DFT results

We ran r2SCAN molecular dynamics on one impact of a neutral 5 eV Cl atom on bare amorphous InGaZnO4 (incident along the normal, aimed at a point 0.1 Å from the highest In atom, on a line that passes 1.69 Å from O at the top and 0.10 Å from In 1.2 Å below the top, slab at 0 K, depths below the host's highest atom, negative above it) (remark: one trajectory, not a mean; a learned potential made the glass) and found that its potential energy gained by the system at time 1.3 fs is -0.17 eV, its potential energy gained by the system at time 13.1 fs is -0.38 eV, its potential energy gained by the system at time 24.6 fs is -0.59 eV, its potential energy gained by the system at time 36.4 fs is 0.37 eV, its potential energy gained by the system at time 47.5 fs is 3.34 eV and its potential energy gained by the system at time 64.3 fs is 0.74 eV.
We ran r2SCAN molecular dynamics on one impact of a neutral 50 eV Ar atom on free-standing single-layer graphene (incidence angle 75° from the surface normal, impact parameters 1.77 and 1.39 Å to two top-layer C atoms, slab at 0 K, depth measured from the topmost host atom, positive inward) (remark: one trajectory, not a mean) and found that its potential energy gained by the system at time 0.8 fs is -0.03 eV, its potential energy gained by the system at time 5 fs is -0.03 eV, its potential energy gained by the system at time 9.2 fs is 0.00 eV, its potential energy gained by the system at time 13.4 fs is 0.04 eV, its potential energy gained by the system at time 17.6 fs is 0.12 eV and its potential energy gained by the system at time 21.8 fs is 0.31 eV.
We ran r2SCAN molecular dynamics on the recoil ejection of SiF from the surface of chlorine-terminated silicon (100)-(2×1) with singly capped dimer atoms and 0.8 × 10¹⁴ cm⁻² of fluorine in place of chlorine (individual trajectory after a 8.288 eV surface-normal kick toward the vacuum on SiF as a whole, linked to the slab by 3 Si–Si bonds, its Si located 1.95 Å below the uppermost atom, 1.18 nm² cell at 0 K) and found that its potential energy gained by the system at time 105.31 fs is 6.40 eV and its potential energy gained by the system at time 128.18 fs is 6.52 eV.
When the recoil ejection of Ti from the surface of initially bare TiN(100), with N replaced by O at 2.8 per nm² (0 K, 0.71 nm² cell, one trajectory: Ti kicked outward along the normal with 8.224 eV, 3 Ti-N and 2 Ti-O bonds to the surface, 0.22 Å below the topmost atom) is calculated with r2SCAN molecular dynamics, the potential energy gained by the system at time 9.3 fs is 0.90 eV, the potential energy gained by the system at time 19.67 fs is 2.29 eV, the potential energy gained by the system at time 29.48 fs is 3.67 eV, the potential energy gained by the system at time 43.69 fs is 5.06 eV, the potential energy gained by the system at time 60.44 fs is 5.99 eV and the potential energy gained by the system at time 82.9 fs is 6.58 eV.
When the recoil ejection of AlCl2 from the surface of Cl/Al(110) at a coverage of 8.9 atoms/nm² (3.123 eV center-of-mass recoil of AlCl2 along the outward normal, with its Al atom 1.66 Å below the highest atom and 2 Al-Cl bonds to the substrate, cell area 0.90 nm², T = 0 K, one trajectory) is calculated with r2SCAN molecular dynamics (remark: may be off, as the trajectory didn't conserve energy well), the potential energy gained by the system at time 251.86 fs is 1.46 eV, the potential energy gained by the system at time 318.06 fs is 1.74 eV and the potential energy gained by the system at time 582.97 fs is 1.89 eV.
When the recoil ejection of AlF from the surface of rearranged amorphous Al2O3 with OH, then modified by replacing OH with F (5.4 per nm²) (single trajectory, 12.31 eV kick to the whole AlF group along the outward normal (2 Al-O and 2 Al-F surface bonds, Al 1.39 Å below the topmost atom), 1.11 nm² surface cell at 0 K) is calculated with r2SCAN molecular dynamics (remark: a learned potential made the glass), the potential energy gained by the system at time 7.52 fs is 1.35 eV, the potential energy gained by the system at time 15.11 fs is 2.76 eV, the potential energy gained by the system at time 24 fs is 4.14 eV, the potential energy gained by the system at time 35.63 fs is 5.07 eV, the potential energy gained by the system at time 51.49 fs is 5.81 eV and the potential energy gained by the system at time 73.99 fs is 6.76 eV.
We ran r2SCAN molecular dynamics on the recoil ejection of HfCl from the surface of amorphous HfO2 with 6.7 OH per nm², then with OH replaced by Cl at 1.7 per nm² (HfCl (bridging ligands included) given a 13.71 eV kick normal to and out of the surface, 6 Hf-O and 1 Cl-Hf bonds to the surface, Hf lying 3.57 Å below the top atom, 1.19 nm² lateral cell, 0 K, one MD run) (remark: may be off, as the trajectory didn't conserve energy well; a learned potential made the glass) and found that its potential energy gained by the system at time 190.18 fs is 9.88 eV, its potential energy gained by the system at time 238.18 fs is 9.88 eV, its potential energy gained by the system at time 293.65 fs is 9.19 eV, its potential energy gained by the system at time 350.63 fs is 9.38 eV and its potential energy gained by the system at time 409.58 fs is 9.62 eV.
When the recoil ejection of MoF from the surface of initially bare Mo(110), then modified (added F: 3.6 per nm²) (kick along the outward normal to the group MoF as a whole with ligands that it shared with its neighbours, which has 10 Mo-Mo and 2 F-Mo bonds to the surface and whose Mo lies 1.43 Å below the highest atom, 0.84 nm² cell at 0 K, one trajectory after a recoil of 9.093 eV) is calculated with r2SCAN molecular dynamics, the potential energy gained by the system at time 147.11 fs is 7.62 eV, the potential energy gained by the system at time 194.71 fs is 7.86 eV and the potential energy gained by the system at time 260.09 fs is 8.17 eV.
When the recoil ejection of SiCl(OH) from the surface of OH-terminated a-SiO2, reconstructed, then dosed with HCl at 1.4 nm⁻² (17.84 eV center-of-mass recoil of SiCl(OH) along the outward normal, with its Si atom 2.65 Å below the highest atom and 2 Si-O bonds to the substrate, cell area 1.45 nm², T = 0 K, one trajectory) is calculated with r2SCAN molecular dynamics (remark: may be off, as the trajectory didn't conserve energy well; a learned potential made the glass), the potential energy gained by the system at time 8.22 fs is 2.33 eV, the potential energy gained by the system at time 16.79 fs is 5.17 eV, the potential energy gained by the system at time 28.77 fs is 8.12 eV, the potential energy gained by the system at time 43.65 fs is 10.65 eV, the potential energy gained by the system at time 64.61 fs is 12.58 eV and the potential energy gained by the system at time 108.78 fs is 12.79 eV.
When the recoil ejection of TiF from the surface of fluorinated anatase TiO2(001), with 4.7 terminal F per nm² (15.42 eV center-of-mass recoil of TiF along the outward normal, with its Ti atom 1.45 Å below the highest atom and 4 Ti-O bonds to the substrate, cell area 1.28 nm², T = 0 K, one trajectory) is calculated with r2SCAN molecular dynamics, the potential energy gained by the system at time 8.05 fs is 1.40 eV, the potential energy gained by the system at time 16.15 fs is 3.36 eV, the potential energy gained by the system at time 26 fs is 5.36 eV, the potential energy gained by the system at time 37.24 fs is 7.71 eV, the potential energy gained by the system at time 53.52 fs is 9.24 eV and the potential energy gained by the system at time 74.21 fs is 10.68 eV.
We ran r2SCAN molecular dynamics on one impact of a neutral 25 eV Ar atom on Cl-terminated Ge(100)-(2×1) (one Cl per dimer atom) (θ = 0°, impact point 0.1 Å from the uppermost Ge atom, impact parameter 0.70 Å to an Cl at +2.0 Å and 0.10 Å to an Ge at 0 Å relative to the top, Ts = 0 K, depth positive below the highest host atom, negative above) (remark: one trajectory, not a mean) and found that its potential energy gained by the system at time 1.2 fs is -0.01 eV, its potential energy gained by the system at time 7.1 fs is 0.07 eV, its potential energy gained by the system at time 13 fs is 0.95 eV, its potential energy gained by the system at time 19.3 fs is 5.88 eV, its potential energy gained by the system at time 25.5 fs is 11.62 eV and its potential energy gained by the system at time 29.5 fs is 9.13 eV.
When one impact of a neutral 15 eV Ar atom on clean β-Si3N4 (0001) surface after reconstruction (incidence: normal, impact parameters: 1.78 Å (N, 0.8 Å deep) and 0.46 Å (Si, 1.9 Å deep), slab temperature: 0 K, depth origin: topmost host atom, positive downward) is calculated with r2SCAN molecular dynamics (remark: one trajectory, not a mean), the potential energy gained by the system at time 177.8 fs is 2.79 eV.